DFT results

We ran r2SCAN on Rb2Se2 in #189 and found that its powder d is 0.24 pm/V, its largest d with pump and harmonic polarised alike is 0.34 pm/V and its Miller ratio is 0.020 pm/V.
When ordered Mg0.75Hg0.25Se in #215 is calculated with r2SCAN, the powder d is 12.7 pm/V, the largest d with pump and harmonic polarised alike is 17.4 pm/V, the refractive index is 2.31 and the Miller ratio is 0.156 pm/V.
We ran r2SCAN on Sr3Ga3TaSi2O14 in P321 and found that its powder d is 0.55 pm/V, its largest d with pump and harmonic polarised alike is 0.79 pm/V and its Miller ratio is 0.050 pm/V.
We ran r2SCAN on GeP2Se6 in #146 and found that its powder d is 19.8 pm/V, its largest d with pump and harmonic polarised alike is 38.3 pm/V and its Miller ratio is 0.029 pm/V.
When LaYO2(O2) in #8 is calculated with r2SCAN, the powder d is 3.44 pm/V, the largest d with pump and harmonic polarised alike is 8.12 pm/V and the Miller ratio is 0.123 pm/V.
When BaSrTeS in #160 is calculated with r2SCAN, the powder d is 1.94 pm/V, the largest d with pump and harmonic polarised alike is 2.69 pm/V and the Miller ratio is 0.030 pm/V.
When SnTaNbO6 in #8 is calculated with r2SCAN, the powder d is 3.17 pm/V, the largest d with pump and harmonic polarised alike is 5.34 pm/V and the Miller ratio is 0.058 pm/V.
We ran r2SCAN on defect chalcopyrite ZnIn2Se4 and found that its powder d is 33.4 pm/V, its largest d with pump and harmonic polarised alike is 45.6 pm/V and its Miller ratio is 0.165 pm/V.
When Cu2InBS4 in I-4 is calculated with r2SCAN, the powder d is 42.0 pm/V, the largest d with pump and harmonic polarised alike is 57.4 pm/V and the Miller ratio is 0.138 pm/V.
When ordered In0.5Al0.5N in #26 is calculated with r2SCAN, the powder d is 3.17 pm/V, the largest d with pump and harmonic polarised alike is 5.33 pm/V and the Miller ratio is 0.035 pm/V.
We ran r2SCAN on CaMgSi2P4 in I-4 and found that its powder d is 18.4 pm/V, its largest d with pump and harmonic polarised alike is 25.1 pm/V and its Miller ratio is 0.043 pm/V.
When IrAsTe in P213 is calculated with r2SCAN, the powder d is 25.3 pm/V, the largest d with pump and harmonic polarised alike is 34.5 pm/V, the refractive index is 4.13 and the Miller ratio is 0.006 pm/V.
When Ca3MoN4 in Pmn21 is calculated with r2SCAN, the powder d is 2.84 pm/V, the largest d with pump and harmonic polarised alike is 4.62 pm/V and the Miller ratio is 0.046 pm/V.
We ran r2SCAN on La4O4SeS2 in Amm2 and found that its powder d is 6.93 pm/V, its largest d with pump and harmonic polarised alike is 12.3 pm/V and its Miller ratio is 0.070 pm/V.
When KCaP3O9 in P-6c2 is calculated with r2SCAN, the powder d is 0.02 pm/V, the largest d with pump and harmonic polarised alike is 0.03 pm/V and the Miller ratio is 0.011 pm/V.
When CuBe2GaTe4 in #121 is calculated with r2SCAN, the powder d is 31.7 pm/V, the largest d with pump and harmonic polarised alike is 43.4 pm/V and the Miller ratio is 0.070 pm/V.